Computed values

non-crystalline In-Zn oxide of metal composition In:Zn = 1:3, Zn atom (neighbours O at 1.95, 1.98 and 2.05 Å; H at 1.70 Å; nearest metal In at 3.03 Å; 1.7 Å from the defect) at an O vacancy holding one H (charge -1; as H on metal; the missing O was bonded to 1 In and 3 Zn; nearest metals Zn at 1.5 Å, Zn at 1.9 Å, In at 2.2 Å, Zn at 2.7 Å and Zn at 2.9 Å) by r2SCAN meta-GGA (remark: not checked against measurements; a learned potential made the glass; it may ionize in a larger cell; metals trap two of the electrons, and in HSE06 such forms are almost never as stable as charge +1; without the cell's charged background, about 0.2 eV higher per unit of positive charge; with the core hole its sign may differ) -> initial-state Zn 1s binding-energy shift (relative to its element's mean in the defect-free film) 0.54 eV, initial-state Zn 1s binding-energy shift (relative to the same atom without the defect) -0.40 eV
non-crystalline In-Zn oxide of metal composition In:Zn = 5:1, O atom (bonded to 3 In; 1.62 Å from the defect) at interstitial H (charge -1; as a hydroxyl; nearest metals Zn at 2.5 Å, In at 2.7 Å, In at 2.9 Å, In at 2.9 Å and In at 3.1 Å) by HSE06 on r²SCAN geometries (remark: such values missed their lab check; a learned potential made the glass; it may ionize in a larger cell; metals trap two of the electrons, and in HSE06 such forms are almost never as stable as charge +1; includes a lasting rearrangement of the glass) -> quadrupole coupling C_Q of ¹⁷O 2.40 MHz
amorphous In-Ga oxide (In:Ga = 2:1), Ga atom (bonded to 4 O; 3.23 Å from the defect) at an O vacancy (charge +2; the missing O was bonded to 1 In and 2 Ga; nearest metals Ga at 2.1 Å, Ga at 2.2 Å, In at 2.3 Å, Ga at 3.2 Å and In at 3.5 Å) by r2SCAN meta-GGA (remark: such values missed their lab check; a learned potential made the glass) -> quadrupole coupling C_Q of ⁷¹Ga 18.1 MHz, field-gradient asymmetry η 0.47
free-standing (010) slab of nonpolar orthorhombic (Pbcn) ZrO₂ with 8 cation layers, indices based on a 5.0 × 5.6 × 5.2 Å unit cell, bare surfaces by r²SCAN+rVV10 (remark: this method missed its lab check; the Pbcn crystal isn't quite a minimum; it may have no barrier to the lower form; only metastable) -> change from the bulk in the spacing between cation layers 1 and 2 (counted from the surface, mean of both faces) 0.9 %, change from the bulk in the spacing between cation layers 2 and 3 (counted from the surface, mean of both faces) 0.6 %, change from the bulk in the spacing between cation layers 3 and 4 (counted from the surface, mean of both faces) 0.6 %, change from the bulk in the spacing between cation layers 4 and 5 (counted from the surface, mean of both faces) 0.6 %